Calculated properties

We ran rev-vdW-DF2//r²SCAN+rVV10 on the reaction O-SiH(OH)2* + H2O → O-Si(OH)3* + H2 (co-reactant's ligand exchange; following O-H* + SiH(NMe2)3 → O-SiH(NMe2)2* + HNMe2 and then O-SiH(NMe2)2* + H2O → O-SiH(NMe2)(OH)* + HNMe2 and then O-SiH(NMe2)(OH)* + H2O → O-SiH(OH)2* + HNMe2; the grafted Si is bonded to one O of the surface) on hydroxylated α-cristobalite SiO₂(101) (single silanols, 4.9 OH/nm²) (simulation cell of area 1.63 nm²) (remark: not checked against measurements) and found that its E_ads before reaction (negative = bound) is -0.71 eV, its ΔE_rxn (separated reactants → separated products) is -0.83 eV, its net energy change from isolated reactants to isolated products at the most favorable site examined is -0.97 eV, its reaction energy from isolated reactants to adsorbed products (before desorption) is -0.93 eV and its gaseous product desorption energy is 0.10 eV.